SevenNet-0 (machine-learned potential) run on CrNb3S6 (P6322), Va(Cr)⁰, supercell size: 40 atoms, reference: pure elements finished: defect formation energy = 1.72 eV
PBE+D3(BJ) run on tolbachite (CuCl2) (C2/m), sheet, 2 layers finished: average nearest-neighbor distance = 2.284 Å, thickness excluding van der Waals radii = 8.531 Å, average interlayer spacing = 5.774 Å
DFT-PBEsol run on PbGeSSe (Pmn21), (100) facet, 8.1 Å slab finished: average nearest-neighbor distance = 2.581 Å, film thickness t from the outermost nuclear positions = 6.294 Å, shortest interatomic distance = 2.387 Å
DFT (LDA) run on CuTi2S4 (I41/amd), Ga(Cu), 1 of 4 replaced (remark: doubtful) finished: DOS within ~0.4 eV of E_F = 0.569 states/eV per atom